Simulation summary

r²SCAN gives RhPd2Te4 (space group C2/m) a unscreened plasma energy of free electrons of 3.91 eV, a least unscreened plasma energy over polarisations of 3.22 eV, a lowest plasmon of 18.17 eV, a plasmonic quality −ε1/ε2 at 633 nm of 0.39, a sunlight absorbed by an opaque piece of 35 % and a daylight through a 10 nm film of 27 %. r²SCAN predicts that Zn2Cu4NiMg (space group P4/mmm) has a unscreened plasma energy of free electrons of 7.12 eV, a least unscreened plasma energy over polarisations of 6.70 eV, a lowest plasmon of 11.93 eV, a plasmonic quality −ε1/ε2 at 633 nm of 0.86, a sunlight absorbed by an opaque piece of 26 % and a daylight through a 10 nm film of 30 %. r²SCAN gives Ru6CaP4 (space group P-6m2) a unscreened plasma energy of free electrons of 3.21 eV, a least unscreened plasma energy over polarisations of 2.68 eV, a lowest plasmon of 21.47 eV, a sunlight absorbed by an opaque piece of 44 %, a daylight through a 10 nm film of 24 % and a width of hyperbolic range of 0.00 eV. r²SCAN predicts that LaTaNbGe2 (space group I-4m2) has a unscreened plasma energy of free electrons of 3.58 eV, a least unscreened plasma energy over polarisations of 2.05 eV, a lowest plasmon of 16.16 eV, a sunlight absorbed by an opaque piece of 48 %, a daylight through a 10 nm film of 21 % and a width of hyperbolic range of 0.19 eV. r²SCAN predicts that AlPt2Sr2 (space group C2/c) has a unscreened plasma energy of free electrons of 2.20 eV, a least unscreened plasma energy over polarisations of 1.68 eV, a lowest plasmon of 10.40 eV, a plasmonic quality −ε1/ε2 at 633 nm of 0.22, a sunlight absorbed by an opaque piece of 42 % and a daylight through a 10 nm film of 31 %. r²SCAN gives rock-salt holmium monoselenide a unscreened plasma energy of free electrons of 6.72 eV, a lowest plasmon of 2.88 eV, a width of clear window above plasmon of 0.00 eV, a plasmonic quality −ε1/ε2 at 633 nm of 3.0, a sunlight absorbed by an opaque piece of 27 % and a daylight through a 10 nm film of 77 %. r²SCAN gives Rh5LaGe2 (space group Immm) a unscreened plasma energy of free electrons of 3.80 eV, a least unscreened plasma energy over polarisations of 3.49 eV, a lowest plasmon of 20.07 eV, a plasmonic quality −ε1/ε2 at 633 nm of 0.13, a sunlight absorbed by an opaque piece of 38 % and a daylight through a 10 nm film of 21 %. r²SCAN gives Pt2Ga (space group Pnma) a unscreened plasma energy of free electrons of 4.09 eV, a least unscreened plasma energy over polarisations of 3.11 eV, a lowest plasmon of 21.07 eV, a plasmonic quality −ε1/ε2 at 633 nm of 0.23, a sunlight absorbed by an opaque piece of 40 % and a daylight through a 10 nm film of 23 %. r²SCAN predicts that In3Pt2IrMg3 (space group P-62m) has a unscreened plasma energy of free electrons of 4.64 eV, a least unscreened plasma energy over polarisations of 4.32 eV, a lowest plasmon of 13.33 eV, a plasmonic quality −ε1/ε2 at 633 nm of 0.83, a sunlight absorbed by an opaque piece of 34 % and a daylight through a 10 nm film of 33 %. r²SCAN gives Sc2MgPt3 (space group P4/mmm) a unscreened plasma energy of free electrons of 6.89 eV, a least unscreened plasma energy over polarisations of 6.70 eV, a lowest plasmon of 11.64 eV, a plasmonic quality −ε1/ε2 at 633 nm of 0.90, a sunlight absorbed by an opaque piece of 32 % and a daylight through a 10 nm film of 42 %. r²SCAN predicts that Ga2RhHf6 (space group P-62m) has a unscreened plasma energy of free electrons of 3.79 eV, a least unscreened plasma energy over polarisations of 2.38 eV, a lowest plasmon of 16.14 eV, a sunlight absorbed by an opaque piece of 44 %, a daylight through a 10 nm film of 24 % and a width of hyperbolic range of 0.00 eV. r²SCAN gives Ca2Au3Sb (space group Fmmm) a unscreened plasma energy of free electrons of 3.54 eV, a least unscreened plasma energy over polarisations of 1.26 eV, a lowest plasmon of 11.48 eV, a plasmonic quality −ε1/ε2 at 633 nm of 0.03, a sunlight absorbed by an opaque piece of 46 % and a daylight through a 10 nm film of 31 %. r²SCAN gives TiFe2P2 (space group P-3m1) a unscreened plasma energy of free electrons of 2.59 eV, a lowest plasmon of 9.01 eV, a sunlight absorbed by an opaque piece of 46 %, a daylight through a 10 nm film of 26 % and a mean interband ε2 from 800 to 2500 nm of 36. r²SCAN gives GdCeAs (space group I4/mmm) a unscreened plasma energy of free electrons of 3.07 eV, a least unscreened plasma energy over polarisations of 1.34 eV, a lowest plasmon of 13.53 eV, a sunlight absorbed by an opaque piece of 49 %, a daylight through a 10 nm film of 33 % and a width of hyperbolic range of 0.00 eV. r²SCAN predicts that Ga3Ir2La3 (space group Cmcm) has a unscreened plasma energy of free electrons of 3.24 eV, a least unscreened plasma energy over polarisations of 2.81 eV, a lowest plasmon of 13.17 eV, a plasmonic quality −ε1/ε2 at 633 nm of 0.06, a sunlight absorbed by an opaque piece of 41 % and a daylight through a 10 nm film of 25 %. r²SCAN gives Au4CuMg2Y (space group R-3m) a unscreened plasma energy of free electrons of 5.53 eV, a least unscreened plasma energy over polarisations of 4.60 eV, a lowest plasmon of 10.13 eV, a plasmonic quality −ε1/ε2 at 633 nm of 1.2, a sunlight absorbed by an opaque piece of 30 % and a daylight through a 10 nm film of 33 %. r²SCAN predicts that Zr4ON3 (space group Cmmm) has a unscreened plasma energy of free electrons of 6.00 eV, a least unscreened plasma energy over polarisations of 4.79 eV, a lowest plasmon of 3.86 eV, a width of clear window above plasmon of 0.00 eV, a plasmonic quality −ε1/ε2 at 633 nm of 1.8 and a sunlight absorbed by an opaque piece of 21 %. r²SCAN gives LaZn4Ge3 (space group P4/mmm) a unscreened plasma energy of free electrons of 4.16 eV, a least unscreened plasma energy over polarisations of 2.46 eV, a lowest plasmon of 14.30 eV, a plasmonic quality −ε1/ε2 at 633 nm of 0.12, a sunlight absorbed by an opaque piece of 38 % and a daylight through a 10 nm film of 20 %. r²SCAN predicts that In2ZnTi3 (space group P4/mmm) has a unscreened plasma energy of free electrons of 3.68 eV, a least unscreened plasma energy over polarisations of 1.63 eV, a lowest plasmon of 14.12 eV, a sunlight absorbed by an opaque piece of 46 %, a daylight through a 10 nm film of 26 % and a width of hyperbolic range of 0.00 eV. r²SCAN predicts that V5Ta (space group P6_3/mmc) has a unscreened plasma energy of free electrons of 2.45 eV, a least unscreened plasma energy over polarisations of 2.21 eV, a lowest plasmon of 20.77 eV, a sunlight absorbed by an opaque piece of 37 %, a daylight through a 10 nm film of 11 % and a width of hyperbolic range of 0.00 eV. r²SCAN predicts that ZnRh5Sc2Si2 (space group P4/mbm) has a unscreened plasma energy of free electrons of 2.70 eV, a least unscreened plasma energy over polarisations of 1.43 eV, a lowest plasmon of 18.98 eV, a plasmonic quality −ε1/ε2 at 633 nm of 0.15, a sunlight absorbed by an opaque piece of 43 % and a daylight through a 10 nm film of 27 %. r²SCAN predicts that PtPd2Ni2 (space group Immm) has a unscreened plasma energy of free electrons of 5.57 eV, a least unscreened plasma energy over polarisations of 4.62 eV, a plasmonic quality −ε1/ε2 at 633 nm of 0.77, a sunlight absorbed by an opaque piece of 27 %, a daylight through a 10 nm film of 21 % and a width of hyperbolic range of 0.00 eV. r²SCAN predicts that Cu3Pt2Y (space group Imm2) has a unscreened plasma energy of free electrons of 3.70 eV, a least unscreened plasma energy over polarisations of 3.06 eV, a plasmonic quality −ε1/ε2 at 633 nm of 0.11, a sunlight absorbed by an opaque piece of 40 %, a daylight through a 10 nm film of 22 % and a width of hyperbolic range of 0.00 eV. r²SCAN predicts that Nb2CrSi2 (space group P4/mbm) has a unscreened plasma energy of free electrons of 2.74 eV, a least unscreened plasma energy over polarisations of 2.40 eV, a lowest plasmon of 20.01 eV, a sunlight absorbed by an opaque piece of 46 %, a daylight through a 10 nm film of 22 % and a width of hyperbolic range of 0.00 eV. r²SCAN predicts that Ga2Pd4HfSc (space group P-6m2) has a unscreened plasma energy of free electrons of 4.71 eV, a least unscreened plasma energy over polarisations of 3.24 eV, a lowest plasmon of 13.01 eV, a sunlight absorbed by an opaque piece of 44 %, a daylight through a 10 nm film of 44 % and a width of hyperbolic range of 0.00 eV. r²SCAN gives GaNi6La2Si (space group C2/m) a unscreened plasma energy of free electrons of 2.69 eV, a least unscreened plasma energy over polarisations of 2.55 eV, a lowest plasmon of 12.98 eV, a plasmonic quality −ε1/ε2 at 633 nm of 0.48, a sunlight absorbed by an opaque piece of 39 % and a daylight through a 10 nm film of 26 %. r²SCAN gives RhY2Sb (space group Amm2) a unscreened plasma energy of free electrons of 1.86 eV, a least unscreened plasma energy over polarisations of 0.93 eV, a lowest plasmon of 14.00 eV, a sunlight absorbed by an opaque piece of 49 %, a daylight through a 10 nm film of 25 % and a width of hyperbolic range of 0.00 eV. r²SCAN gives Pt7Ca2Si12 (space group P-3) a unscreened plasma energy of free electrons of 3.40 eV, a least unscreened plasma energy over polarisations of 2.60 eV, a lowest plasmon of 19.19 eV, a sunlight absorbed by an opaque piece of 46 %, a daylight through a 10 nm film of 22 % and a width of hyperbolic range of 0.00 eV. r²SCAN gives PtHo2 (space group Pnma) a unscreened plasma energy of free electrons of 2.68 eV, a least unscreened plasma energy over polarisations of 1.95 eV, a lowest plasmon of 13.52 eV, a sunlight absorbed by an opaque piece of 48 %, a daylight through a 10 nm film of 27 % and a width of hyperbolic range of 0.00 eV. r²SCAN predicts that Fe5V4Nb (space group P4/mmm) has a unscreened plasma energy of free electrons of 4.31 eV, a least unscreened plasma energy over polarisations of 2.98 eV, a lowest plasmon of 16.58 eV, a sunlight absorbed by an opaque piece of 40 %, a daylight through a 10 nm film of 24 % and a width of hyperbolic range of 0.00 eV. r²SCAN gives Al4AuGdGe2 (space group R-3m) a unscreened plasma energy of free electrons of 3.69 eV, a least unscreened plasma energy over polarisations of 1.83 eV, a lowest plasmon of 15.41 eV, a sunlight absorbed by an opaque piece of 51 %, a daylight through a 10 nm film of 21 % and a width of hyperbolic range of 0.40 eV. r²SCAN+rVV10 gives La8P3NTe4 (space group R-3m) a unscreened plasma energy of free electrons of 2.63 eV, a least unscreened plasma energy over polarisations of 1.76 eV, a lowest plasmon of 14.45 eV, a sunlight absorbed by an opaque piece of 67 %, a daylight through a 10 nm film of 61 % and a width of hyperbolic range of 0.00 eV.